Relaxed structures from a DFT study of S on P's site at the P core of the 30° Shockley partial in GaP (F-43m)

They can include metastable forms and reference structures, such as a clean host or a free molecule. Learned potentials proposed many of the starting structures, and made any amorphous part.

The defect in the dipole's cell (Ga288P287S, charge +1), relaxed in r2SCAN:
576
Lattice="20.6184 -18.908 0.9328 19.5518 18.908 -0.8187 0 0 15.4207" pbc="T T T"
P 12.016 9.035 -0.345
Ga 27.627 9.86 -0.265
P 16.528 5.891 -0.175
Ga 25.437 6.697 -0.189
P 18.74 9.035 -0.157
P 25.416 9.051 -0.193
Ga 14.259 9.813 -0.227
P 14.285 12.185 -0.206
P 21.072 2.746 -0.06
Ga 16.583 3.53 -0.108
Ga 23.28 3.542 -0.083
P 23.226 5.898 -0.137
Ga 18.758 6.674 -0.141
Ga 20.968 9.823 -0.148
P 20.979 12.183 -0.118
Ga 16.528 12.965 -0.131
Ga 23.205 12.975 -0.139
P 16.588 15.33 -0.051
P 23.245 15.334 -0.07
Ga 18.836 16.13 -0.022
P 12.291 -0.416 0.137
Ga 14.501 0.386 0.063
Ga 21.192 0.39 0.056
Ga 25.838 -2.756 0.242
Ga 12.442 -2.77 0.272
P 28.169 -6.682 0.39
P 30.423 -3.467 0.391
Ga 10.277 -5.899 0.47
Ga 30.407 -5.868 0.483
P 10.244 -3.543 0.502
P 8.068 -6.704 0.584
Ga 5.918 -2.781 0.709
Ga 32.696 -2.782 0.779
P 6.085 -0.419 0.851
Ga 3.885 0.4 0.914
P 32.961 -0.406 1.099
P 39.618 -0.408 1.06
Ga 37.425 0.405 1.112
P 4.078 2.762 1.148
Ga 6.344 3.527 1.222
P 6.391 5.896 1.31
Ga 33.221 3.646 1.395
Ga 30.981 0.643 1.509
P 33.213 5.978 1.458
Ga 8.644 6.648 1.495
P 10.956 2.682 1.627
P 30.993 2.923 1.592
Ga 28.76 6.738 1.621
P 28.749 9.081 1.639
Ga 10.894 9.839 1.559
Ga 13.189 3.504 1.737
P 13.155 5.875 1.66
P 26.559 5.919 1.733
Ga 15.391 6.666 1.738
P 15.383 9.034 1.714
Ga 24.299 9.826 1.744
P 17.722 2.746 1.839
Ga 26.593 3.567 1.774
P 19.883 5.891 1.794
Ga 22.102 6.679 1.788
P 22.08 9.035 1.776
Ga 17.619 9.817 1.767
P 17.638 12.181 1.797
P 24.3 12.179 1.776
Ga 19.872 12.971 1.818
P 24.404 2.75 1.851
Ga 19.94 3.533 1.853
P 19.924 15.333 1.894
Ga 22.158 16.137 1.881
P 15.644 -0.402 1.997
P 22.344 -0.402 1.987
P 28.994 -0.386 1.981
Ga 17.851 0.389 1.971
Ga 24.552 0.395 1.965
P 18.014 -16.137 2.108
Ga 20.246 -15.34 2.082
P 20.242 -3.541 2.108
Ga 15.764 -2.757 2.121
Ga 22.464 -2.76 2.116
Ga 11.11 0.34 2.055
P 20.302 -12.98 2.159
Ga 15.885 -12.163 2.208
Ga 22.537 -12.196 2.172
P 15.876 -9.814 2.237
P 22.556 -9.832 2.201
Ga 24.794 -9.057 2.247
Ga 18.099 -9.034 2.198
P 18.074 -6.68 2.183
P 24.787 -6.688 2.223
Ga 20.297 -5.899 2.171
P 13.558 -3.551 2.2
P 26.994 -3.534 2.211
Ga 13.61 -5.903 2.25
Ga 27.025 -5.908 2.294
Ga 29.236 -2.755 2.268
P 29.28 -9.875 2.391
Ga 11.416 -9.041 2.351
P 11.396 -6.694 2.373
P 31.53 -6.681 2.447
Ga 6.964 -5.938 2.536
Ga 9.167 -2.753 2.501
Ga 33.781 -5.931 2.644
P 6.979 -3.597 2.607
P 33.826 -3.555 2.718
Ga 36.093 -2.782 2.811
P 2.756 -0.401 2.833
Ga 7.203 0.387 2.813
Ga 0.554 0.402 2.889
P 36.263 -0.408 3.01
P 9.259 -0.531 3.115
Ga 34.094 0.455 3.068
P 7.457 2.736 3.162
P 34.25 2.803 3.307
Ga 32.106 6.738 3.409
Ga 9.747 3.434 3.475
Ga 29.847 3.656 3.547
P 9.767 5.83 3.457
P 29.878 5.984 3.54
P 12.014 9.033 3.513
Ga 12.005 6.648 3.56
Ga 14.254 9.817 3.628
Ga 27.63 9.839 3.584
P 14.358 2.724 3.697
P 27.697 2.786 3.718
Ga 16.581 3.527 3.747
P 16.528 5.887 3.68
P 23.225 5.894 3.714
Ga 18.757 6.672 3.714
Ga 25.435 6.693 3.666
P 18.739 9.033 3.697
P 25.415 9.043 3.66
Ga 20.965 9.82 3.707
P 14.276 12.192 3.651
P 20.975 12.18 3.737
Ga 16.52 12.967 3.723
Ga 23.2 12.973 3.716
P 21.073 2.744 3.789
Ga 23.278 3.539 3.77
P 16.571 15.335 3.804
P 23.238 15.333 3.79
Ga 18.817 16.132 3.83
P 19.002 -0.401 3.9
P 25.662 -0.406 3.924
Ga 14.541 0.368 3.934
Ga 21.205 0.388 3.893
Ga 27.835 0.446 3.88
P 21.337 -16.139 4.001
Ga 23.582 -15.348 4.016
P 16.901 -3.547 4.045
Ga 19.112 -2.757 4.022
P 12.351 -0.422 3.998
Ga 16.932 -15.327 4.052
P 16.968 -12.97 4.124
P 23.644 -12.985 4.1
Ga 19.197 -12.186 4.093
P 19.206 -9.827 4.123
Ga 21.436 -9.046 4.125
P 21.419 -6.685 4.107
Ga 16.954 -5.902 4.109
Ga 23.651 -5.91 4.136
P 23.601 -3.546 4.066
Ga 12.45 -2.773 4.142
Ga 25.831 -2.767 4.106
Ga 25.891 -12.214 4.165
P 12.542 -9.832 4.25
P 25.915 -9.843 4.187
Ga 14.761 -9.042 4.175
P 14.738 -6.692 4.162
Ga 28.159 -9.067 4.294
P 28.166 -6.684 4.25
Ga 10.3 -5.957 4.345
Ga 30.406 -5.88 4.346
P 30.422 -3.481 4.268
P 8.076 -6.728 4.437
P 10.273 -3.625 4.375
Ga 5.909 -2.77 4.558
Ga 32.693 -2.774 4.645
P 6.029 -0.403 4.709
Ga 3.847 0.404 4.794
P 39.566 -0.404 4.903
P 32.933 -0.396 4.968
Ga 37.366 0.408 4.966
P 4.065 2.766 5.011
Ga 6.33 3.54 5.076
P 6.384 5.904 5.174
Ga 33.21 3.642 5.274
P 33.207 5.975 5.325
Ga 8.64 6.65 5.347
Ga 10.893 9.84 5.416
Ga 30.956 0.644 5.452
P 10.935 2.65 5.476
P 30.98 2.926 5.474
P 13.147 5.858 5.512
Ga 28.753 6.733 5.489
P 28.749 9.07 5.493
Ga 13.182 3.481 5.584
P 19.886 5.89 5.648
P 26.551 5.916 5.589
Ga 15.385 6.657 5.59
Ga 22.104 6.675 5.642
P 15.379 9.026 5.565
P 22.077 9.03 5.63
Ga 17.615 9.811 5.62
Ga 24.296 9.815 5.597
P 17.632 12.176 5.647
P 24.292 12.166 5.628
P 17.734 2.745 5.69
P 24.39 2.747 5.706
Ga 19.949 3.533 5.707
Ga 26.577 3.567 5.652
Ga 19.864 12.966 5.669
P 19.908 15.328 5.742
Ga 22.135 16.134 5.728
P 15.718 -0.412 5.841
P 22.315 -0.407 5.841
Ga 17.903 0.39 5.822
Ga 24.511 0.392 5.827
Ga 20.232 -15.339 5.937
P 28.965 -0.394 5.853
Ga 11.153 0.312 5.923
P 17.996 -16.137 5.968
P 20.293 -12.979 6.015
Ga 22.53 -12.194 6.027
P 18.071 -6.683 6.04
Ga 20.293 -5.903 6.028
P 13.596 -3.578 6.041
P 20.237 -3.545 5.964
Ga 15.793 -2.767 5.973
Ga 22.456 -2.764 5.973
Ga 15.88 -12.167 6.069
P 15.872 -9.818 6.095
P 22.551 -9.832 6.057
Ga 24.789 -9.058 6.105
Ga 18.096 -9.038 6.055
P 24.782 -6.69 6.081
Ga 13.63 -5.929 6.103
P 26.984 -3.537 6.074
Ga 29.227 -2.761 6.143
P 29.278 -9.874 6.248
Ga 11.433 -9.1 6.203
P 11.435 -6.772 6.215
Ga 27.019 -5.911 6.155
P 31.529 -6.682 6.309
Ga 6.956 -5.964 6.379
Ga 9.178 -2.905 6.356
Ga 33.776 -5.917 6.504
P 6.955 -3.621 6.455
P 33.813 -3.54 6.59
Ga 36.08 -2.773 6.671
P 2.694 -0.403 6.679
Ga 0.511 0.407 6.729
Ga 7.064 0.387 6.687
P 36.226 -0.4 6.878
P 9.15 -0.612 7.029
Ga 34.035 0.446 7.004
P 7.455 2.722 7.012
P 34.233 2.801 7.184
Ga 9.757 3.436 7.325
P 9.765 5.829 7.309
Ga 32.098 6.729 7.286
Ga 29.846 3.645 7.448
P 29.868 5.979 7.4
Ga 12.007 6.647 7.411
P 12.014 9.031 7.366
Ga 27.624 9.832 7.435
P 14.374 2.73 7.544
P 16.533 5.89 7.532
Ga 25.433 6.686 7.528
P 25.412 9.037 7.515
Ga 14.255 9.815 7.479
P 14.279 12.187 7.5
P 21.072 2.743 7.649
P 27.687 2.779 7.572
Ga 16.595 3.531 7.595
Ga 23.279 3.537 7.634
P 23.223 5.892 7.572
Ga 18.761 6.673 7.567
P 18.738 9.033 7.551
Ga 20.964 9.817 7.561
P 20.968 12.176 7.59
Ga 16.522 12.965 7.575
Ga 23.191 12.964 7.566
P 23.211 15.321 7.636
Ga 14.619 0.382 7.746
Ga 27.794 0.433 7.739
P 16.576 15.33 7.651
Ga 18.818 16.131 7.683
P 12.46 -0.45 7.785
P 19.002 -0.402 7.775
P 25.62 -0.406 7.768
Ga 21.203 0.387 7.764
P 21.325 -16.137 7.854
Ga 16.912 -15.33 7.915
Ga 23.57 -15.339 7.87
P 23.59 -3.551 7.923
P 16.906 -3.549 7.91
Ga 19.116 -2.759 7.884
P 16.962 -12.972 7.985
P 23.638 -12.979 7.956
Ga 19.19 -12.188 7.952
Ga 25.886 -12.212 8.027
P 19.202 -9.829 7.98
P 25.913 -9.842 8.047
Ga 14.76 -9.048 8.038
Ga 21.432 -9.049 7.982
P 14.742 -6.697 8.028
P 21.414 -6.688 7.965
Ga 16.957 -5.905 7.971
Ga 23.644 -5.913 7.993
Ga 12.497 -2.808 7.972
Ga 25.814 -2.762 7.965
P 12.542 -9.841 8.127
P 28.165 -6.683 8.108
P 30.426 -3.472 8.131
Ga 28.158 -9.066 8.151
Ga 10.324 -6.061 8.16
Ga 30.405 -5.867 8.204
P 10.351 -3.752 8.164
P 8.074 -6.738 8.282
Ga 5.871 -2.789 8.398
Ga 32.694 -2.71 8.522
P 5.899 -0.415 8.551
Ga 3.75 0.42 8.638
P 39.584 -0.406 8.759
Ga 37.394 0.405 8.806
P 32.847 -0.351 8.895
P 4.055 2.769 8.863
Ga 6.334 3.524 8.931
P 6.385 5.892 9.031
Ga 33.163 3.625 9.153
P 33.204 5.965 9.195
Ga 8.641 6.644 9.203
P 9.206 -0.613 9.316
P 10.988 2.686 9.316
P 30.952 2.897 9.336
Ga 28.747 6.752 9.34
P 28.745 9.087 9.348
Ga 10.893 9.84 9.269
Ga 13.215 3.516 9.432
P 13.163 5.882 9.363
P 26.554 5.913 9.448
Ga 15.398 6.67 9.443
P 15.385 9.035 9.419
P 17.73 2.746 9.548
Ga 26.594 3.558 9.52
P 19.886 5.89 9.504
Ga 22.105 6.677 9.5
P 22.08 9.034 9.485
Ga 17.62 9.817 9.475
Ga 24.299 9.821 9.451
P 17.635 12.181 9.503
P 24.297 12.174 9.477
Ga 19.866 12.968 9.526
P 28.883 -0.395 9.648
Ga 11.311 0.355 9.646
P 24.398 2.749 9.568
Ga 19.947 3.532 9.565
P 19.91 15.33 9.6
Ga 22.138 16.131 9.586
P 15.686 -0.405 9.713
P 22.316 -0.406 9.709
Ga 17.885 0.391 9.693
Ga 24.513 0.392 9.691
P 18 -16.139 9.819
Ga 20.229 -15.338 9.793
P 20.236 -3.545 9.826
Ga 15.793 -2.762 9.833
Ga 22.454 -2.764 9.833
P 20.293 -12.979 9.871
Ga 15.871 -12.17 9.931
Ga 22.528 -12.195 9.886
P 22.549 -9.833 9.914
Ga 18.094 -9.039 9.914
P 18.071 -6.684 9.902
P 24.776 -6.695 9.937
Ga 20.293 -5.903 9.887
P 13.594 -3.571 9.908
P 26.968 -3.546 9.926
Ga 30.934 0.637 9.945
P 15.872 -9.82 9.958
Ga 24.786 -9.059 9.962
Ga 13.627 -5.924 9.962
Ga 27.011 -5.912 10.009
Ga 9.2 -2.895 10.011
Ga 29.194 -2.726 9.974
P 29.279 -9.878 10.102
Ga 11.429 -9.082 10.077
P 11.425 -6.748 10.093
P 31.533 -6.681 10.16
Ga 6.963 -5.953 10.224
P 6.976 -3.604 10.278
Ga 33.783 -5.923 10.351
P 33.837 -3.554 10.427
Ga 7.207 0.364 10.369
Ga 36.103 -2.781 10.523
P 2.694 -0.407 10.555
Ga 0.509 0.406 10.604
P 36.324 -0.419 10.723
Ga 34.144 0.375 10.795
P 7.503 2.693 10.847
P 34.251 2.759 11.022
Ga 32.096 6.752 11.14
Ga 9.785 3.432 11.171
P 9.775 5.825 11.16
P 12.016 9.033 11.221
Ga 29.879 3.717 11.271
P 29.86 6.035 11.259
Ga 12.013 6.65 11.265
Ga 14.258 9.815 11.336
Ga 27.629 9.85 11.293
P 14.362 2.739 11.402
P 27.729 2.767 11.428
P 16.531 5.891 11.388
P 23.227 5.896 11.429
Ga 18.761 6.675 11.424
Ga 25.438 6.696 11.38
P 18.741 9.036 11.407
P 25.416 9.049 11.371
Ga 20.969 9.823 11.416
P 14.282 12.186 11.355
P 20.979 12.184 11.444
Ga 16.525 12.964 11.435
Ga 23.204 12.974 11.419
P 21.073 2.746 11.507
Ga 16.591 3.531 11.455
Ga 23.28 3.538 11.489
P 16.581 15.328 11.515
P 23.245 15.335 11.484
Ga 18.825 16.129 11.546
P 12.325 -0.428 11.646
P 18.994 -0.398 11.639
P 25.615 -0.405 11.642
Ga 14.531 0.386 11.605
Ga 21.201 0.39 11.627
Ga 27.799 0.388 11.586
P 21.328 -16.137 11.71
Ga 23.574 -15.342 11.728
Ga 19.112 -2.755 11.744
Ga 16.909 -15.337 11.765
P 16.967 -12.977 11.838
P 23.641 -12.981 11.813
Ga 19.192 -12.189 11.808
P 19.204 -9.83 11.837
Ga 21.432 -9.048 11.839
P 21.415 -6.688 11.822
Ga 16.954 -5.897 11.83
Ga 23.644 -5.911 11.849
P 23.59 -3.551 11.781
P 16.899 -3.542 11.773
Ga 12.465 -2.783 11.82
Ga 25.813 -2.76 11.818
Ga 25.89 -12.216 11.882
P 25.917 -9.844 11.9
Ga 14.761 -9.034 11.895
P 14.737 -6.684 11.89
P 12.543 -9.817 11.993
Ga 28.161 -9.063 12.004
P 28.171 -6.679 11.957
Ga 10.29 -5.936 12.004
Ga 30.41 -5.852 12.049
P 10.268 -3.581 11.982
P 30.439 -3.454 11.96
P 8.072 -6.713 12.137
Ga 5.917 -2.775 12.241
P 6.088 -0.407 12.344
Ga 32.73 -2.748 12.356
Ga 31.011 0.633 12.446
Ga 3.878 0.398 12.453
P 39.595 -0.41 12.637
P 33.058 -0.415 12.733
Ga 37.407 0.403 12.682
P 4.082 2.758 12.708
Ga 6.358 3.504 12.773
P 6.396 5.879 12.877
Ga 33.194 3.632 12.966
P 33.216 5.971 13.035
P 31 2.879 13.136
Ga 8.647 6.643 13.054
Ga 10.894 9.842 13.123
P 10.961 2.685 13.189
P 13.156 5.876 13.222
Ga 28.75 6.765 13.204
P 28.743 9.103 13.214
Ga 13.203 3.509 13.297
Ga 26.6 3.563 13.335
P 26.558 5.92 13.302
Ga 15.394 6.666 13.301
P 15.385 9.033 13.276
P 22.082 9.037 13.341
Ga 17.621 9.816 13.331
Ga 24.302 9.827 13.308
P 24.3 12.182 13.336
P 17.724 2.748 13.406
P 24.404 2.753 13.423
Ga 19.943 3.533 13.421
P 19.885 5.892 13.36
Ga 22.105 6.68 13.354
P 17.641 12.18 13.36
Ga 19.875 12.971 13.382
Ga 22.165 16.136 13.44
P 29.084 -0.34 13.484
Ga 17.85 0.392 13.543
P 19.93 15.333 13.455
Ga 20.236 -15.339 13.649
S 9.145 -0.582 13.604
P 15.636 -0.397 13.565
P 22.323 -0.403 13.574
Ga 11.251 0.369 13.579
Ga 24.522 0.396 13.555
P 18.006 -16.139 13.672
P 20.299 -12.979 13.726
Ga 22.532 -12.193 13.742
Ga 20.295 -5.9 13.742
P 20.237 -3.542 13.683
Ga 15.768 -2.753 13.688
Ga 22.458 -2.76 13.689
Ga 15.88 -12.163 13.778
P 15.876 -9.814 13.811
P 22.555 -9.83 13.768
Ga 24.793 -9.053 13.814
Ga 18.098 -9.035 13.769
P 18.072 -6.68 13.757
P 24.789 -6.686 13.789
Ga 13.61 -5.901 13.816
P 13.561 -3.546 13.762
P 26.998 -3.526 13.771
Ga 29.229 -2.69 13.805
Ga 11.413 -9.028 13.924
P 11.391 -6.676 13.939
Ga 27.026 -5.898 13.857
P 29.281 -9.878 13.954
P 31.532 -6.679 14.01
Ga 9.18 -2.87 13.963
Ga 6.965 -5.943 14.089
Ga 33.786 -5.934 14.211
P 6.966 -3.592 14.151
P 33.84 -3.565 14.288
Ga 7.154 0.389 14.344
Ga 36.102 -2.779 14.384
P 2.772 -0.402 14.386
Ga 0.568 0.402 14.449
P 36.309 -0.413 14.603
Ga 34.141 0.437 14.64
P 7.497 2.713 14.721
P 34.26 2.792 14.867
P 9.771 5.836 15.019
Ga 32.1 6.755 14.972
Ga 9.783 3.447 15.056
Ga 29.881 3.641 15.061
P 29.882 5.98 15.1
Ga 12.012 6.652 15.126
P 14.355 2.739 15.265
P 27.719 2.788 15.274
Ga 27.894 0.441 15.371
P 18.982 -0.398 15.483
P 25.699 -0.396 15.48
P 21.343 -16.139 15.561
Ga 16.93 -15.328 15.618
Ga 23.59 -15.35 15.577
P 16.889 -3.539 15.62
P 23.608 -3.542 15.632
Ga 19.104 -2.755 15.594
P 16.973 -12.971 15.69
P 23.648 -12.987 15.663
Ga 19.199 -12.185 15.661
Ga 25.895 -12.218 15.728
P 19.21 -9.826 15.69
Ga 14.757 -9.031 15.743
Ga 21.439 -9.044 15.692
P 14.728 -6.679 15.737
P 21.424 -6.683 15.675
Ga 16.947 -5.895 15.679
Ga 23.655 -5.905 15.701
P 12.534 -9.808 15.828
P 25.919 -9.845 15.75
Ga 28.162 -9.067 15.857
